Simulation summary

According to r²SCAN, Be$_2$CsF$_8$In in C2/m, no. 12 has a 5p-projected electron count per Cs site in the occupied bands of 5.9, a barycentre of the filled part of the Cs 5p band referenced to the valence band edge E$_v$ of -3.79 eV, a 5s-projected electron count per In site in the occupied bands of 0.4, a barycentre of the filled part of the In 5s band referenced to the valence band edge E$_v$ of -5.27 eV, a 5p-projected electron count per In site in the occupied bands of 0.5 and a barycentre of the filled part of the In 5p band referenced to the valence band edge E$_v$ of -3.53 eV.
According to r²SCAN, Fe$_2$In$_9$Sr in P6/mmm, no. 191 has a 3d-projected electron count per Fe site in the occupied bands of 6.9, a mean energy of the filled iron 3d states measured from the Fermi level of -2.25 eV, a 5s-projected electron count per In site in the occupied bands of 1.2, a mean energy of the filled indium 5s states measured from the Fermi level of -5.44 eV, a 5p-projected electron count per In site in the occupied bands of 2.1 and a mean energy of the filled indium 5p states measured from the Fermi level of -3.31 eV.
At the r²SCAN level, HO$_5$PTe in P-1, no. 2 shows a 1s-projected electron count per H site in the occupied bands of 0.3, a barycentre of the filled part of the H 1s band referenced to the valence band edge E$_v$ of -7.68 eV, a 3p-projected electron count per P site in the occupied bands of 1.0, a barycentre of the filled part of the P 3p band referenced to the valence band edge E$_v$ of -6.60 eV, a 5s-projected electron count per Te site in the occupied bands of 1.8 and a barycentre of the filled part of the Te 5s band referenced to the valence band edge E$_v$ of -9.58 eV.
According to r²SCAN, La6CoIrIn2 in I4/mmm has a 5d-projected electron count per La site in the occupied bands of 2.1, a mean energy of the filled lanthanum 5d states measured from the Fermi level of -1.83 eV, a 4f-projected electron count per La site in the occupied bands of 0.2, a mean energy of the filled lanthanum 4f states measured from the Fermi level of -1.61 eV, a 3d-projected electron count per Co site in the occupied bands of 7.9 and a mean energy of the filled cobalt 3d states measured from the Fermi level of -2.26 eV.